DFT results

gas-phase reaction MoO2I2 + SiH4 → MoO2HI + SiH3I; ωB97M-V//PBE0-D3(BJ) (remark: not checked against measurements); activation enthalpy at 298 K (one step, from separated reactants) 112.9 kJ/mol; Gibbs energy of activation at 298 K and 1 bar (one step, from separated reactants) 153 kJ/mol; Gibbs energy of activation at 500 K and 1 bar (one step, from separated reactants) 182 kJ/mol; Gibbs energy of activation at 700 K and 1 bar (one step, from separated reactants) 211 kJ/mol
gas-phase reaction Mo(OiPr)5 → MoH(OiPr)4 + Me2CO; ωB97M(2)//PBE0-D3(BJ) (remark: not checked against measurements; the saddle lies below the separated products); activation enthalpy at 298 K (one step) 154.5 kJ/mol
SiF3 + H2 abstraction channel of the gas-phase H + SiHF3 reaction; CCSD(T)//ωB97X-D3(BJ) (remark: the same calculation in ωB97M-V missed its lab check on activation energies); activation enthalpy at 298 K (from separated reactants, doublet path) 34.8 kJ/mol
the gas-phase reaction In(OiPr) → In(OH) + propene; ωB97M-V//PBE0-D3(BJ) (remark: not checked against measurements); activation enthalpy at 298 K (one step) 257.2 kJ/mol; Gibbs energy of activation at 298 K and 1 bar (one step) 257 kJ/mol; Gibbs energy of activation at 500 K and 1 bar (one step) 257 kJ/mol; Gibbs energy of activation at 700 K and 1 bar (one step) 256 kJ/mol
the gas-phase reaction Hf(NMe2)3(NEtMe) → Hf(NHMe)(NMe2)3 + C2H4; ωB97M(2)//PBE0-D3(BJ) (remark: not checked against measurements); activation enthalpy at 298 K (one step) 278.2 kJ/mol
gas-phase reaction InMe2(dmp) + HF → InMeF(dmp) + CH4, dmp: 3-dimethylaminopropyl; PBE0-D3(BJ) (remark: not checked against measurements; the barrier from the reactants' complex may be much higher); activation enthalpy at 298 K (one step, from separated reactants) 9.5 kJ/mol; activation entropy at 298 K and 1 bar (one step, from separated reactants) -146 J/(mol K)
the gas-phase reaction NH2CH2CH2NH2 → CH2CHNH2 + NH3; rev-vdW-DF2//PBE0-D3(BJ) (remark: the same calculation in ωB97M-V missed its lab check on main-group barriers); activation enthalpy at 298 K (one step) 263.0 kJ/mol
TiBr3 + HBr abstraction channel of the gas-phase H + TiBr4 reaction; ωB97M-V//ωB97X-D3(BJ) (remark: this method missed its lab check on activation energies); activation enthalpy at 298 K (from separated reactants, doublet path) 23.1 kJ/mol
gas-phase reaction SiH3(NEtMe) → SiH3(NHMe) + C2H4; CCSD(T)//PBE0-D3(BJ) (remark: not checked against measurements); activation enthalpy at 298 K (one step) 286.5 kJ/mol
gas-phase reaction AsH2(nPr) → AsH + C3H8; PBE0-D3(BJ) (remark: not checked against measurements; the products need a change of spin); activation enthalpy at 298 K (one step) 198.4 kJ/mol; activation entropy at 298 K and 1 bar (one step) 4 J/(mol K)
gas-phase reaction Si(CH3)3(N(C(CH3)(NCH3))(CH3)) → CH3NC(CH3)NCH2 + SiH(CH3)3; ωB97M(2)//PBE0-D3(BJ) (remark: the same calculation in ωB97M-V missed its lab check on main-group barriers); activation enthalpy at 298 K (one step) 308.4 kJ/mol
gas-phase oxidative addition Ru(chd)(CO)2 + H2O → RuH(chd)(OH)(CO)2, chd: 1,3-cyclohexadiene; PW6B95-D3(BJ)//ωB97X-D3(BJ) (remark: the same calculation in ωB97M-V missed its lab check on activation energies; part of the path wasn't followed, so the barrier may be higher); activation enthalpy at 298 K (from separated reactants, singlet path) 108.4 kJ/mol
gas-phase reaction TiH(OtBu)3 → Ti(OtBu)2 + tBuOH; CCSD(T)//PBE0-D3(BJ) (remark: not checked against measurements; the saddle lies below the separated products; the products need a change of spin); activation enthalpy at 298 K (one step) 236.3 kJ/mol
the gas-phase ligand exchange MoF6 + SiH2Cl2 → MoClF5 + SiH2ClF; r2SCAN-D4//ωB97X-D3(BJ) (remark: not checked against measurements); activation enthalpy at 298 K (from separated reactants, singlet path) 97.7 kJ/mol
gas-phase reaction Mo(CO)5 + Si(NH2)(OSiH3)3 → MoH(NHSi(OSiH3)3)(CO)5, second reactant: a molecular model of an amino group on oxide; surface modeled: silicon oxynitride; PW6B95-D3(BJ)//ωB97X-D3(BJ) (remark: not checked against measurements); activation enthalpy at 298 K (from separated reactants, singlet path) 82.8 kJ/mol
gas-phase reaction MoOF4 + cyclo[OSiH2OSiH2OSiH2OSiH2] → MoO(OSiH2OSiH2OSiH2OSiH2F)F3, second reactant: a molecular model of a siloxane ring of four Si; surface modeled: silica; PW6B95-D3(BJ)//ωB97X-D3(BJ) (ωB97X-V for some structures) (remark: not checked against measurements); activation enthalpy at 298 K (from separated reactants, singlet path) 12.7 kJ/mol
gas-phase reaction Y(MeCp)3 + HF → Y(MeCp)2F + MeCpH; ωB97M(2)//ωB97M-V (remark: not checked against measurements; the reactants first form a complex; the barrier from the reactants' complex may be much higher); activation enthalpy at 298 K (one step, from separated reactants) -28.3 kJ/mol
the gas-phase reaction InMe2Et → InHMe2 + C2H4; ωB97M(2)//PBE0-D3(BJ) (remark: not checked against measurements); activation enthalpy at 298 K (one step) 151.8 kJ/mol
gas-phase reaction BiH2(SH) → BiH + H2S; r2SCAN-D4//PBE0-D3(BJ) (remark: not checked against measurements; the products need a change of spin); activation enthalpy at 298 K (one step) 112.7 kJ/mol
gas-phase protolysis Mo(CH2CHCH2)Cp(CO)2 + HCl → Mo(CH2CHCH2)Cl(CO)2 + CpH; PBE0-D3(BJ)//ωB97X-D3(BJ) (remark: the same calculation in ωB97M-V missed its lab check on activation energies); activation enthalpy at 298 K (from separated reactants, singlet path) 115.7 kJ/mol
gas-phase reaction Al(N(CH3)2)F2 → AlHF2 + CH3NCH2; PBE0-D3(BJ) (remark: the same calculation in ωB97M-V missed its lab check on main-group barriers; the saddle lies below the separated products); activation enthalpy at 298 K (one step) 157.2 kJ/mol; activation entropy at 298 K and 1 bar (one step) 2 J/(mol K)
gas-phase reaction Si(CH3)3(N(CH3)2) → Si(CH2)(CH3)(N(CH3)2) + CH4; r2SCAN+rVV10//PBE0-D3(BJ) (remark: the same calculation in ωB97M-V missed its lab check on main-group barriers); activation enthalpy at 298 K (one step) 327.1 kJ/mol
gas-phase reaction Co(acac)2 + H2 → CoH(acac) + Hacac, acac: acetylacetonato; ωB97M-V//PBE0-D3(BJ) (remark: not checked against measurements; the saddle lies below the separated products; oxidative addition wasn't searched); activation enthalpy at 298 K (one step, from separated reactants) 130.7 kJ/mol; Gibbs energy of activation at 298 K and 1 bar (one step, from separated reactants) 158 kJ/mol; Gibbs energy of activation at 500 K and 1 bar (one step, from separated reactants) 179 kJ/mol; Gibbs energy of activation at 700 K and 1 bar (one step, from separated reactants) 201 kJ/mol
protonolysis reaction WO2Cl2(g) + N2H4(g) → WO2(NH2NH)Cl(g) + HCl(g); r2SCAN-D4//ωB97X-D3(BJ) (remark: the same calculation in ωB97M-V missed its lab check on activation energies; the saddle lies below the separated products); activation enthalpy at 298 K (from separated reactants, singlet path) -0.8 kJ/mol
the gas-phase protolysis Co(acac)2 + HCOOH → Co(HCOO)(acac) + Hacac, Hacac: acetylacetone (enol), acac: acetylacetonate; ωB97M-V//ωB97X-D3(BJ) (remark: this method missed its lab check on activation energies; the saddle lies below the separated products); activation enthalpy at 298 K (from separated reactants, quartet path) -11.2 kJ/mol
the gas-phase reaction Ru(tmm)(CO)2 + Si(OOH)(OSiH3)3 → RuH(OOSi(OSiH3)3)(tmm)(CO)2, second reactant: a molecular model of a hydroperoxide; surface modeled: silica; tmm: trimethylenemethane; PBE0-D3(BJ)//ωB97X-D3(BJ) (remark: not checked against measurements); activation enthalpy at 298 K (from separated reactants, singlet path) 48.0 kJ/mol
gas-phase reaction Ti(NHMe)(OMe)3 → TiH(OMe)3 + HN=CH2; ωB97M(2)//PBE0-D3(BJ) (remark: not checked against measurements; the saddle lies below the separated products); activation enthalpy at 298 K (one step) 185.4 kJ/mol
gas-phase reaction Hf(N(CH3)2)3Cp + HOSiH2OSiH2OH → Hf(OSiH2OSiH2OH)(N(CH3)2)2Cp + HN(CH3)2, second reactant: a molecular model of a pair of neighbouring silanols; surface modeled: silica; ωB97M-V//ωB97X-D3(BJ) (remark: not checked against measurements; a proton relay through the neighboring OH wasn't searched, and can be far lower); activation enthalpy at 298 K (from separated reactants, singlet path) -54.6 kJ/mol
gas-phase reaction SiHMe(OEt)2 → SiMe(OEt) + EtOH; PBE0-D3(BJ) (remark: not checked against measurements); activation enthalpy at 298 K (one step) 313.3 kJ/mol; activation entropy at 298 K and 1 bar (one step) 0 J/(mol K)
gas-phase reaction Al(CH3CH(CH3)O)(CH3)2 + Si(OCH3)(OSiH3)3 → Al(CH3CH(CH3)O)(CH3O)(CH3) + Si(CH3)(OSiH3)3, second reactant: a molecular model of a methoxy group; surface modeled: silica; ωB97M-V//ωB97X-D3(BJ) (remark: not checked against measurements); activation enthalpy at 298 K (from separated reactants, singlet path) 11.0 kJ/mol
the gas-phase reaction C6H5NH2 + cyclo[OSiH2OSiH2OSiH2OSiH2] → C6H5NHSiH2OSiH2OSiH2OSiH2OH, second reactant: a molecular model of a siloxane ring of four Si; surface modeled: silica; PBE0-D3(BJ)//ωB97X-D3(BJ) (remark: not checked against measurements); activation enthalpy at 298 K (from separated reactants, singlet path) 115.6 kJ/mol
the gas-phase ligand exchange Al(C2H5)3 + Si2H6 → AlH(C2H5)2 + CH3CH2SiH2SiH3; PBE0-D3(BJ)//ωB97X-D3(BJ) (remark: not checked against measurements); activation enthalpy at 298 K (from separated reactants, singlet path) 63.4 kJ/mol